Calculated properties

cubic TaC (Fm-3m), V_Ta–N complex, 5 Ta adjacent to N, host C shifted off the ideal sites, including the cost of creating the vacancy, N supplied by NH3 with H2 evolution, pure Ta as reference for the removed atom
functional: RPBE on rescaled r2SCAN geometries
remark: not checked against measurements
solution energy E_sol excluding zero-point energy: 5.57 eV
impurity solution energy after r2SCAN zero-point correction: 5.15 eV

an extra Ni atom in organosilicate glass (SiCOH) with two methyl groups to three Si, charge +2, Fermi level at mid-gap, mean over cells' lowest sites
functional: PBEsol on r2SCAN geometries
remark: not checked against measurements; the glass is a bond-switching model
formation energy in the Ni-rich limit (bulk Ni reference): 5.54 eV
incorporation energy relative to an isolated Ni atom: 0.08 eV

an extra Ir atom in amorphous TiN, relaxed from the largest voids, mean over sites
functional: RPBE on r2SCAN geometries
remark: not checked against measurements; a learned potential made the glass
formation energy in the Ir-rich limit (bulk Ir reference): 1.00 eV

Al3Sc (Pm-3m), He trapped at a vacancy of Al, He next to 8 Al and 4 Sc, including the vacancy's formation, He taken from He gas, removed Al referred to the pure element
functional: DFT-r2SCAN
remark: not checked against measurements
solution energy E_sol excluding zero-point energy: 2.87 eV
ZPE-corrected solution energy: 2.93 eV

trigonal Ta2N (P-31m), Co dopant on a Ta site, rich conditions defined by equilibrium with the elemental solids or by vacancy formation energies falling to zero, other intermetallic or compound phases disregarded
functional: DFT-r2SCAN
remark: not checked against measurements
defect formation energy of dissolved Co, Ta-rich chemical potentials, bulk Co reference: 2.32 eV
defect formation energy of dissolved Co, N-rich chemical potentials, bulk Co reference: 0.78 eV

hydrogenated amorphous silicon carbonitride (SiCN:H) with 21% H (modelled as Si46N32C26H28), one H2O molecule, at one cell's lowest site, centred 2.06 Å from the nearest atom of the undisturbed glass, closest contact H to N 1.80 Å
functional: r2SCAN+rVV10
remark: not checked against measurements; the glass is a bond-switching model; for the intact gas, which may also react with the glass
E_sol (vs. free gas, < 0 if bound): -0.86 eV
zero-point energy correction to the solution energy: 0.09 eV

cubic RhAl (Pm-3m), V_Al–F complex, 8 Rh and 6 Al around F, counting Al vacancy formation relative to pure Al, F supplied by HF with loss of H2
functional: RPBE on rescaled r2SCAN geometries
remark: not checked against measurements
solution energy E_sol excluding zero-point energy: 4.12 eV
impurity solution energy after r2SCAN zero-point correction: 4.04 eV

amorphous SiO2 with one added Ni atom, charge state +2, E_F at midgap, averaged over the lowest-energy site of each cell
functional: DD-PBE0 on r2SCAN geometries
remark: not checked against measurements; a learned potential made the glass
incorporation energy relative to an isolated Ni atom: -1.43 eV

amorphous Si3N4 with one added Cu atom, charge state +1, E_F at midgap, averaged over the lowest-energy site of each cell
functional: DD-PBE0 on r2SCAN geometries
remark: not checked against measurements; a learned potential made the glass; the guest binds to a flaw of the glass in some cells
incorporation energy relative to an isolated Cu atom: -2.32 eV

an extra In atom in amorphous Si2N2O, charge +1, Fermi level at mid-gap, mean over cells' lowest sites
functional: DFT-r2SCAN
remark: not checked against measurements; a learned potential made the glass
formation energy in the In-rich limit (bulk In reference): 1.25 eV
incorporation energy relative to an isolated In atom: -1.15 eV

interstitial metal atom, Co, in a-SiN:H with hydrogen concentration of 20 at.%, charge state -1, E_F at midgap, averaged over the lowest-energy site of each cell
functional: DD-PBE0 on r2SCAN geometries
remark: not checked against measurements; the glass is a bond-switching model; this method may prefer other sites
incorporation energy relative to an isolated Co atom: -1.21 eV

an extra Cu atom in hydrogenated amorphous silicon nitride (SiN:H) with 20% H, charge 0, mean over cells' lowest sites
functional: r2SCAN+rVV10 on r2SCAN geometries
remark: not checked against measurements; the glass is a bond-switching model; the glass settled further in some cells; the guest binds to a flaw of the glass in some cells
formation energy in the Cu-rich limit (bulk Cu reference): 2.00 eV
incorporation energy relative to an isolated Cu atom: -2.14 eV

La interstitial in amorphous SiBCN with an H content of 8%, charge state +3, E_F at midgap, averaged over the lowest-energy site of each cell
functional: HSE06 on r2SCAN geometries
remark: not checked against measurements; the glass is a bond-switching model; the guest binds to a flaw of the glass in some cells; the glass settled further in some cells; this method may prefer other sites
incorporation energy relative to an isolated La atom: -6.09 eV

cubic TiN (Fm-3m), Pd dopant on a Ti site, rich conditions defined by equilibrium with the elemental solids or by vacancy formation energies falling to zero, other intermetallic or compound phases disregarded
functional: RPBE on r2SCAN geometries
remark: not checked against measurements
defect formation energy of dissolved Pd, Ti-rich chemical potentials, bulk Pd reference: 4.82 eV
defect formation energy of dissolved Pd, N-rich chemical potentials, bulk Pd reference: 3.06 eV

hexagonal VN (P-6m2), Co dopant on a N site, rich conditions defined by equilibrium with the elemental solids or by vacancy formation energies falling to zero, other intermetallic or compound phases disregarded
functional: DFT-r2SCAN
remark: not checked against measurements
defect formation energy of dissolved Co, V-rich chemical potentials, bulk Co reference: 5.14 eV
defect formation energy of dissolved Co, N-rich chemical potentials, bulk Co reference: 7.85 eV

cubic CoSi2 (Fm-3m), Ag dopant on a Si site, rich conditions defined by equilibrium with the elemental solids or by vacancy formation energies falling to zero, other intermetallic or compound phases disregarded
functional: PBEsol on r2SCAN geometries
remark: not checked against measurements
defect formation energy of dissolved Ag, Co-rich chemical potentials, bulk Ag reference: 1.84 eV
defect formation energy of dissolved Ag, Si-rich chemical potentials, bulk Ag reference: 2.70 eV

Si32P4O74 supercell representing PSG with Si/P = 8, one Xe atom, lowest-energy interstitial site of one cell, centre 3 Å from the nearest pristine host atom, shortest contact with the host Xe···O 3.25 Å
functional: r2SCAN+rVV10
remark: not checked against measurements; the glass is a bond-switching model; bonds of the glass change; counted from a lower form of the glass
E_sol (vs. free gas, < 0 if bound): -0.10 eV
zero-point energy correction to the solution energy: 0.01 eV

interstitial Co in 42% H a-SiC:H, charge state +1, E_F at midgap, averaged over the lowest-energy site of each cell
functional: DD-PBE0 on r2SCAN geometries
remark: not checked against measurements; the glass is a bond-switching model; this method may prefer other sites
incorporation energy relative to an isolated Co atom: -1.41 eV

amorphous Ti47N33O20 with one added Al atom, inserted into the largest voids, then relaxed, average over sites
functional: DFT-r2SCAN
remark: not checked against measurements; a learned potential made the glass
formation energy in the Al-rich limit (bulk Al reference): 0.04 eV

cubic HfN (Fm-3m), Al dopant on a N site
functional: DFT-r2SCAN
remark: not checked against measurements
dissolution energy of Al with bulk Al and N2 as reference states: 8.50 eV

fluorinated silica glass (SiOF) at 7 at.% F (simulated as Si36F8O68), one Xe atom, lowest-energy interstitial site of one cell, centre 3.61 Å from the nearest pristine host atom, shortest contact with the host Xe···F 3.64 Å
functional: rev-vdW-DF2 on r2SCAN+rVV10 geometries
remark: not checked against measurements; the glass is a bond-switching model
E_sol (vs. free gas, < 0 if bound): -0.36 eV

borophosphosilicate glass with three B and two P to 14 Si (modelled as Si28B6P4O75), one H2O molecule, at one cell's lowest site, centred 2.81 Å from the nearest atom of the undisturbed glass, closest contact H to O 1.88 Å
functional: r2SCAN on r2SCAN+rVV10 geometries
remark: not checked against measurements; the glass is a bond-switching model
E_sol (vs. free gas, < 0 if bound): -0.50 eV

amorphous Ta36Si14N50 with one added Zr atom, inserted into the largest voids, then relaxed, average over sites
functional: RPBE on r2SCAN geometries
remark: not checked against measurements; a learned potential made the glass; the glass settled further at some sites
formation energy in the Zr-rich limit (bulk Zr reference): -1.56 eV

tetragonal TiAl3 (I4/mmm), Zr dopant on an Al site, energetically preferred inequivalent site, rich-limit μ set by the bulk elements or by vacancies forming spontaneously, secondary compounds excluded
functional: DFT-r2SCAN
remark: not checked against measurements
defect formation energy of dissolved Zr, Ti-rich chemical potentials, bulk Zr reference: -0.07 eV
defect formation energy of dissolved Zr, Al-rich chemical potentials, bulk Zr reference: 0.51 eV

ZrC (Fm-3m), Cu on Zr's site
functional: PBEsol on r2SCAN geometries
remark: not checked against measurements
dissolution energy of Cu with elemental bulk Cu and Zr as reference states: 7.17 eV

amorphous In2O3 with one added Mg atom, charge state +2, E_F at midgap, averaged over the lowest-energy site of each cell
functional: DFT-r2SCAN
remark: not checked against measurements; a learned potential made the glass
formation energy in the Mg-rich limit (bulk Mg reference): -5.26 eV
incorporation energy relative to an isolated Mg atom: -6.97 eV

cubic RuAl (Pm-3m), Ar at an interstitial site, Ar dissolved from Ar gas into its most stable position, adjacent to 4 Al and 4 Ru
functional: r2SCAN+rVV10 on rescaled r2SCAN geometries
remark: not checked against measurements; the small cell strains the interstitial, raising its energy
solution energy E_sol excluding zero-point energy: 11.56 eV
impurity solution energy after r2SCAN zero-point correction: 11.62 eV

cubic Mo3Al (Pm-3n), V_Mo–H complex, H coordination: 3 Mo + 1 Al, incl. E_f of the Mo vacancy, μ_H from H2(g), μ_Mo from elemental Mo
functional: RPBE on rescaled r2SCAN geometries
remark: not checked against measurements
solution energy E_sol excluding zero-point energy: 2.83 eV
impurity solution energy after r2SCAN zero-point correction: 2.89 eV

WSi2 (I4/mmm), Co on W's site, rich limits set by the pure elements or spontaneous vacancies, ignoring other compounds
functional: optB86b-vdW on r2SCAN geometries
remark: not checked against measurements; may not be converged with the cell's size; the lone guest isn't fully relaxed
defect formation energy of dissolved Co, W-rich chemical potentials, bulk Co reference: 1.48 eV
defect formation energy of dissolved Co, Si-rich chemical potentials, bulk Co reference: 0.56 eV

amorphous WO3 with one added Na atom, charge state +1, E_F at midgap, averaged over the lowest-energy site of each cell
functional: HSE06 on r2SCAN geometries
remark: not checked against measurements; a learned potential made the glass
incorporation energy relative to an isolated Na atom: -5.75 eV

orthorhombic TiSi2 (Fddd), Ru dopant on a Ti site, rich conditions defined by equilibrium with the elemental solids or by vacancy formation energies falling to zero, other intermetallic or compound phases disregarded
functional: RPBE on r2SCAN geometries
remark: not checked against measurements
defect formation energy of dissolved Ru, Ti-rich chemical potentials, bulk Ru reference: 0.38 eV
defect formation energy of dissolved Ru, Si-rich chemical potentials, bulk Ru reference: -1.17 eV

amorphous-phase La2O3, one H2O molecule, lowest-energy interstitial site of one cell, centre 2.64 Å from the nearest pristine host atom, shortest contact with the host H···O 1.54 Å
functional: PBE0-D3(BJ) on r2SCAN+rVV10 geometries
remark: not checked against measurements; a learned potential made the glass; for the intact gas, which may also react with the glass; a structure isn't fully relaxed
E_sol (vs. free gas, < 0 if bound): -1.45 eV